Calculated properties

1. TiTaSi2 (space group R-3m): DFT (PBE) density of states within about 0.2 eV of the Fermi energy 0.620 states/eV per atom, mean Fermi speed 3.929 10⁵ m/s
2. Hf2CN(010) (space group Pmmn), 4.6 Å thin film: DFT (PBEsol) density of states within about 0.2 eV of the Fermi energy 0.344 states/eV per atom
3. L12 TaCo3 (space group Pm-3m), (111) surface, 10.4 Å film: MS2 density of states within about 0.2 eV of the Fermi energy 0.823 states/eV per atom
4. GdYGe2(010) (space group Amm2), 4.3 Å thin film: PBEsol+U (remark: doubtful) density of states within about 0.2 eV of the Fermi energy 0.657 states/eV per atom, near-EF spin polarization -3.67 %
5. LaRu2P2 (space group I4/mmm): DFT (PBEsol) density of states within about 0.2 eV of the Fermi energy 0.487 states/eV per atom
6. Cd2SSe(100) (space group P4/nmm), 10.0 Å thin film: r2SCAN meta-GGA density of states within about 0.2 eV of the Fermi energy 0.047 states/eV per atom
7. V2CO2 (space group I-4m2): DFT-LDA density of states within about 0.2 eV of the Fermi energy 0.830 states/eV per atom, near-EF spin polarization 28.06 %, maximum site-projected spin moment 0.180 Bohr magnetons
8. MoSi2-type Au2Al(001) (space group I4/mmm), 8.7 Å thin film: r2SCAN meta-GGA density of states within about 0.2 eV of the Fermi energy 0.319 states/eV per atom